First-principles data

At the r2SCAN meta-GGA level, alpha-bismuth(III) oxide in P21/c (-2% uniaxial strain along [100]) shows a maximum first-shell Bi–neighbour separation r_max of 2.756 Å and an average lateral strain of 0.890 %.

According to HSE06 hybrid DFT, Cs2AuBi in Cmcm (+1.5% biaxial strain in the (001) plane) has a maximum first-shell Bi–neighbour separation r_max of 2.749 Å and a strain along the (001) plane normal of -1.546 %.

At the HSE06+D3 level, BiN2F5 in Immm (+3% biaxial strain in the (100) plane) shows a maximum first-shell Bi–neighbour separation r_max of 2.133 Å and a strain along the (100) plane normal of -0.140 %.

According to r2SCAN meta-GGA, Bi2SbS4 in Imma (+2% uniaxial strain along [100]) has a maximum first-shell Bi–neighbour separation r_max of 2.893 Å.

At the r2SCAN meta-GGA level, Bi2Te3O10 in C2/c (-1.5% biaxial strain in the (001) plane) shows a maximum first-shell Bi–neighbour separation r_max of 2.571 Å and a strain along the (001) plane normal of 0.759 %.